Simulation summary

[HSE06 on r²SCAN geometries] reduced-density amorphous InGaZnO4 (ρ = 4.75 g cm⁻³), Zn atom (bonded to 4 O; 2.89 Å from the defect) at interstitial H (charge -1; as a hydroxyl; nearest metals Zn at 2.3 Å, In at 2.6 Å, In at 2.7 Å, In at 2.8 Å and Ga at 2.9 Å) (remark: such values missed their lab check; a learned potential made the glass; metals trap two of the electrons, and in HSE06 such forms are almost never as stable as charge +1; includes a lasting rearrangement of the glass): ⁶⁷Zn quadrupole coupling C_Q (eQV_zz/h) = -19.2 MHz
[HSE06 on r²SCAN geometries] amorphous ternary oxide containing indium and zinc in a mole ratio of 1 to 5, Zn atom (bonded to 4 O at 1.94 to 2.08 Å), defect-free quenched configuration #1 (remark: such values missed their lab check; a learned potential made the glass): ⁶⁷Zn quadrupole coupling C_Q (eQV_zz/h) = -18.7 MHz
[r2SCAN meta-GGA] amorphous In-Zn oxide (In:Zn = 1:1), Zn atom (bonded to 4 O; 2.62 Å from the defect) (the lower in coupling of 2 such) at interstitial H (charge +1; as a hydroxyl; nearest metals Zn at 2.5 Å, Zn at 2.6 Å, Zn at 2.6 Å, Zn at 2.7 Å and Zn at 2.7 Å) (remark: such values missed their lab check; a learned potential made the glass; the structure isn't a minimum in HSE06; includes a lasting rearrangement of the glass): ⁶⁷Zn quadrupole coupling C_Q (eQV_zz/h) = -16.1 MHz, EFG asymmetry parameter η = 0.46
[r2SCAN meta-GGA] amorphous Ga-Zn oxide (Ga:Zn = 1:5), Zn atom (bonded to 4 O; 2.61 Å from the defect) at interstitial H (charge +1; as a hydroxyl; nearest metals Zn at 2.4 Å, Zn at 2.6 Å, Zn at 2.6 Å, Zn at 2.6 Å and Zn at 2.7 Å) (remark: such values missed their lab check; a learned potential made the glass): ⁶⁷Zn quadrupole coupling C_Q (eQV_zz/h) = 20.8 MHz, EFG asymmetry parameter η = 0.19
[r2SCAN meta-GGA] amorphous ternary oxide containing indium and zinc in a mole ratio of 1 to 3, Zn atom (bonded to 4 O; 3.74 Å from the defect) at interstitial H (charge -1; as a hydroxyl; nearest metals Zn at 2.3 Å, Zn at 2.5 Å, Zn at 2.6 Å, In at 2.7 Å and Zn at 3.0 Å) (remark: such values missed their lab check; a learned potential made the glass; it may ionize in a larger cell; metals trap two of the electrons, and in HSE06 such forms are almost never as stable as charge +1): ⁶⁷Zn quadrupole coupling C_Q (eQV_zz/h) = -18.6 MHz, EFG asymmetry parameter η = 0.55
[LAK on r²SCAN geometries] amorphous In-Ga-Zn oxide (In:Ga:Zn = 1:1:2), Zn atom (neighbours O at 1.86, 1.90 and 1.96 Å; nearest metal Zn at 2.72 Å; 2.11 Å from the defect) at an O vacancy (charge +2; the missing O was bonded to 2 In and 2 Zn; nearest metals Zn at 2.1 Å, In at 2.1 Å, In at 2.5 Å, Zn at 2.7 Å and Zn at 3.3 Å) (remark: such values missed their lab check; a learned potential made the glass): ⁶⁷Zn quadrupole coupling C_Q (eQV_zz/h) = 46.6 MHz, EFG asymmetry parameter η = 0.61
[HSE06 on r²SCAN geometries] amorphous multicomponent oxide with In, Ga and Zn cations in a mole ratio of 10:1:1, Zn atom (neighbours O at 1.91, 1.96, 2.02 and 2.08 Å; nearest metal In at 3.06 Å; 2.66 Å from the defect) at interstitial H (charge +1; as a hydroxyl; nearest metals In at 2.5 Å, In at 2.7 Å, Zn at 2.7 Å, In at 2.9 Å and In at 3.1 Å) (remark: such values missed their lab check; a learned potential made the glass): ⁶⁷Zn quadrupole coupling C_Q (eQV_zz/h) = 36.4 MHz, EFG asymmetry parameter η = 0.71
[r2SCAN meta-GGA] amorphous ternary oxide containing gallium and zinc in a mole ratio of 1 to 1, Zn atom (bonded to 4 O; 3.25 Å from the defect) at interstitial H (charge -1; as H on metal; nearest metals Zn at 1.6 Å, Ga at 2.6 Å, Zn at 2.6 Å, Zn at 3.0 Å and Ga at 3.1 Å) (remark: such values missed their lab check; a learned potential made the glass; usually not the lowest form at this charge): ⁶⁷Zn quadrupole coupling C_Q (eQV_zz/h) = 16.8 MHz, EFG asymmetry parameter η = 0.85